Within HSE06-D3(BJ)//r2SCAN+rVV10, the etch step (*O)2SiF2 + H2O(g) → (*O)SiF2(OH) + *OH (H2O breaking the Si-O back bond; once the site has reacted with 1 HF) on amorphous SiO2 with an OH coverage of 4.1 nm⁻² (Si site, starting bonds (Å): F 1.57, F 1.57, O 1.61, O 1.61, cell 1.45 nm²) (remark: r2SCAN+rVV10 missed its lab check on barriers; a higher saddle may lie on the way; one patch of a glass that a learned potential made; one site of one small amorphous model; the surface is metastable, as it has a lower form) is found to have an E_a from the adsorbed state of 1.66 eV, a transition-state energy relative to the separated reactants of 0.91 eV and an energy barrier for the back reaction of 1.28 eV.
Within HSE06-D3(BJ)//r2SCAN+rVV10, the etch step (*Si)(*SiF)2SiF + MeOH(g) → (*Si)(*SiF)2Si(OCH3) + HF(g) (MeOH replacing F) on F/Si(110) at a coverage of one F on every top-layer Si atom (simulation cell of 1.25 nm²) (remark: r2SCAN+rVV10 missed its lab check on barriers) is found to have an E_a (from the adsorbed state) of 1.21 eV, a transition-state energy relative to the separated reactants of 0.76 eV, a reverse barrier from the adsorbed products of 0.59 eV and an overall E_a (max. rise from any state to a later one, incl. desorption) of 1.21 eV.